Calculated properties

compound, system, functional, "ΔE_ZPE of adsorption, prior to reaction [eV]", "ZPE correction to the reaction energy, separated reactants → product [eV]"
otherwise Cl-passivated Si(001)-2×1 surface, "reaction GaCl3(g) → GaCl2* + Cl* (dissociative adsorption) at the two atoms of one dimer (bare Si and bare Si), 2.36 nm² cell", r2SCAN+rVV10, 0.03, 0.04